Computed values

The (010) surface of Ta5Cr (Cmmm) (13.6 Å film) was studied in r2SCAN+rVV10, where its DOS within ~0.2 eV of EF equals 1.183 states/eV per atom. The (11-20) surface of KLiS (P63/mmc) (10.4 Å film) was studied in HSE06 hybrid DFT, where its theoretical Eg (direct) equals 3.288 eV. Nb_Hf in MgZn2-type Fe₂Hf (1 of 12 replaced) was studied in DFT (PBEsol), where its a equals 4.849 Å, its c-axis lattice parameter equals 7.914 Å, its average nearest-neighbor distance at the 16-coordinate dopant site equals 2.859 Å and its atomic volume change ΔΩ/Ω0 equals -0.604 %. Br₆Cs₂MnSr (101̄0) (P3̄m1) (6.7 Å thick film) was studied in SOGGA, where its largest on-site spin moment equals 4.418 μB. Within HISS, Cr₃NbTa₃ (P6̄m2) is found to have a V/N of 15 Å3/atom. Within DFT (PBEsol), Co₅Pd (1 1 0) (P4/mmm) (7.2 Å thick film) is found to have a DOS within ~0.2 eV of EF of 1.234 states/eV per atom, a near-EF spin polarization of -77.57 % and a largest on-site spin moment of 1.903 μB. A neutral Pd-on-Al antisite (8-fold site) in Pd5CuAl6 (P2/m) (24-atom cell) was studied in vdW-DF-cx, where its DOS within ~0.4 eV of EF equals 0.296 states/eV per atom. In₂PdY₆ (P6̄2m) was studied in r2SCAN meta-GGA, where its a equals 8.765 Å and its c-axis lattice parameter equals 3.828 Å. Within r2SCAN meta-GGA, a neutral Sb vacancy (site 1 of 7) in InGa7PSb7 (Cm) (32-atom cell, from the pure elements) is found to have a ΔEf of 2.7 eV. Within DFT (PBEsol), strontium nitride hydride (112̄0) (R3̄m) (13.2 Å thick film) is found to have a theoretical Eg (direct) of 1.110 eV. Hf2Cu2SnSiP2 (P-4m2) was studied in HSE06 hybrid DFT, where its theoretical bandgap equals 0.0 eV. Va_Au⁰ in AuCa (Cmcm) (24-atom supercell, Au-rich conditions) was studied in OFR2 (remark: doubtful: it includes the strain energy of another functional's geometry), where its ΔEf equals 1.6 eV.